Simulation summary

Crystal  Symmetry  Case  Theory  Result
Cu$_7$Zn$_4$Si  P$\bar{1}$  -  r2SCAN  magnetization M 0.00 μB per atom
Pb2Ti3O8  C2/m  Cu on Pb's site  the study of a defect (r2SCAN+rVV10, against HSE06's band edges)  defect formation energy E$_f$ (E$_F$ at midgap, most favorable chemical potentials) 0.72 eV; E$_{form}$ (lowest-energy defect site, midgap E$_F$, growth conditions favouring the defect) 0.72 eV